First-principles data

DFT-HSE06 gives Mg<sub>2</sub>VN<sub>3</sub> (C2/c, no. 15) a clamped-ion dielectric permittivity ε(∞) of 6.78, a refractive index of 2.60, a refractive index anisotropy (Δn) of 0.617, a sub-gap reflectivity R of 0.198 and a high-frequency polarizability α<sub>∞</sub> of 10.5 Å³ per formula unit. r2SCAN and r2SCAN+rVV10 gives InAlP<sub>2</sub>S<sub>8</sub> (P222, no. 16) a clamped-ion dielectric permittivity ε(∞) of 3.89, an ionic permittivity of 1.42, a refractive index of 1.97, a refractive index anisotropy (Δn) of 0.117, a sub-gap reflectivity R of 0.107 and a high-frequency polarizability α<sub>∞</sub> of 38.0 Å³ per formula unit. r2SCAN+U and HSE06 gives ZnCr2O4 (Fd-3m) a clamped-ion dielectric permittivity ε(∞) of 4.38, an ionic permittivity of 4.82, a refractive index of 2.09, a refractive index anisotropy (Δn) of 0.000, a sub-gap reflectivity R of 0.125 and a high-frequency polarizability α<sub>∞</sub> of 9.14 Å³ per formula unit. r2SCAN and r2SCAN+rVV10 gives BaTe3 (P-421m) a clamped-ion dielectric permittivity ε(∞) of 11.3, an ionic permittivity of 10.1, a refractive index of 3.35, a refractive index anisotropy (Δn) of 0.303, a sub-gap reflectivity R of 0.292 and a high-frequency polarizability α<sub>∞</sub> of 25.9 Å³ per formula unit. DFT-r2SCAN predicts that LiInRh4O8 (F-43m) has a clamped-ion dielectric permittivity ε(∞) of 7.26, an ionic permittivity of 3.65, a refractive index of 2.69, a refractive index anisotropy (Δn) of 0.000, a sub-gap reflectivity R of 0.210 and a high-frequency polarizability α<sub>∞</sub> of 26.1 Å³ per formula unit. DFT-r2SCAN gives švenekite (CaH<sub>4</sub>As<sub>2</sub>O<sub>8</sub>) (remark: has imaginary modes) a clamped-ion dielectric permittivity ε(∞) of 2.75, a refractive index of 1.66, a refractive index anisotropy (Δn) of 0.062, a sub-gap reflectivity R of 0.061, a high-frequency polarizability α<sub>∞</sub> of 14.3 Å³ per formula unit and a highest infrared-active longitudinal optical mode frequency of 3549 cm⁻¹. r2SCAN+U and HSE06 gives NiCoCr<sub>4</sub>S<sub>8</sub> (F-43m, no. 216) a clamped-ion dielectric permittivity ε(∞) of 8.27, an ionic permittivity of 2.39, a refractive index of 2.88, a refractive index anisotropy (Δn) of 0.000, a sub-gap reflectivity R of 0.234 and a high-frequency polarizability α<sub>∞</sub> of 42.0 Å³ per formula unit. DFT-HSE06 gives La3Ga5ZrO14 (P321) a clamped-ion dielectric permittivity ε(∞) of 3.65, a refractive index of 1.91, a refractive index anisotropy (Δn) of 0.026, a sub-gap reflectivity R of 0.098 and a high-frequency polarizability α<sub>∞</sub> of 34.6 Å³ per formula unit. r2SCAN and r2SCAN+rVV10 gives SnTeSe<sub>4</sub> (C2/m, no. 12) a clamped-ion dielectric permittivity ε(∞) of 14.0, an ionic permittivity of 37.1, a refractive index of 3.74, a refractive index anisotropy (Δn) of 1.125, a sub-gap reflectivity R of 0.334 and a high-frequency polarizability α<sub>∞</sub> of 31.6 Å³ per formula unit. DFT-HSE06 gives MnSiON (Pca2<sub>1</sub>, no. 29) a clamped-ion dielectric permittivity ε(∞) of 24.8, a refractive index of 4.98, a refractive index anisotropy (Δn) of 3.045, a sub-gap reflectivity R of 0.443 and a high-frequency polarizability α<sub>∞</sub> of 9.50 Å³ per formula unit. DFT-r2SCAN gives cubic Pb<sub>2</sub>MgTeO<sub>6</sub> (remark: has imaginary modes) a clamped-ion dielectric permittivity ε(∞) of 5.11, a refractive index of 2.26, a refractive index anisotropy (Δn) of 0.000, a sub-gap reflectivity R of 0.150, a high-frequency polarizability α<sub>∞</sub> of 17.6 Å³ per formula unit and a highest infrared-active longitudinal optical mode frequency of 733 cm⁻¹. PBEsol+U gives SrV3O7 (Pnma) a clamped-ion dielectric permittivity ε(∞) of 3.86, an ionic permittivity of 3.95, a refractive index of 1.96, a refractive index anisotropy (Δn) of 0.108, a sub-gap reflectivity R of 0.106 and a high-frequency polarizability α<sub>∞</sub> of 17.8 Å³ per formula unit. r2SCAN and r2SCAN+rVV10 gives C<sub>9</sub>H<sub>17</sub>NO<sub>6</sub> (P2<sub>1</sub>, no. 4) a clamped-ion dielectric permittivity ε(∞) of 2.50, an ionic permittivity of 1.72, a refractive index of 1.58, a refractive index anisotropy (Δn) of 0.083, a sub-gap reflectivity R of 0.050 and a high-frequency polarizability α<sub>∞</sub> of 20.1 Å³ per formula unit. DFT-HSE06 gives RbBiO<sub>2</sub> (C2/c, no. 15) a clamped-ion dielectric permittivity ε(∞) of 3.57, a refractive index of 1.89, a refractive index anisotropy (Δn) of 0.294, a sub-gap reflectivity R of 0.095 and a high-frequency polarizability α<sub>∞</sub> of 9.40 Å³ per formula unit. r2SCAN and PBEsol+U gives Cu<sub>4</sub>MnSi<sub>2</sub>S<sub>7</sub> (C2, no. 5) a clamped-ion dielectric permittivity ε(∞) of 8.14, an ionic permittivity of 2.01, a refractive index of 2.85, a refractive index anisotropy (Δn) of 0.075, a sub-gap reflectivity R of 0.231 and a high-frequency polarizability α<sub>∞</sub> of 42.2 Å³ per formula unit. DFT-HSE06 gives WSeS (P-3m1, no. 164) a clamped-ion dielectric permittivity ε(∞) of 10.9, a refractive index of 3.30, a refractive index anisotropy (Δn) of 1.304, a sub-gap reflectivity R of 0.286 and a high-frequency polarizability α<sub>∞</sub> of 10.6 Å³ per formula unit.